Calculated properties

- rhombohedral manganese telluride (MnTe) (R-3m): LDA (remark: doubtful: it includes the strain energy of another functional's geometry) ΔEf 0.30 eV/atom; vs experiment: MnTe (NiAs type, P63/mmc): formation enthalpy = -111.3 kJ/mol